Calculated properties

## Al₂GeAs (P4̄m2, #115)
DFT-r2SCAN results
density: 3.59 g cm⁻³
E_compound − E_competing phases: 131 meV atom⁻¹
cohesive energy per atom: 3.67 eV atom⁻¹
DOS(E_F): 0.21 per eV per atom

## Rh₃Bi₃O₁₁(101̄1) surface (P3̄m1, #164)
DFT-r2SCAN results
surface energy: 0.90 J/m^2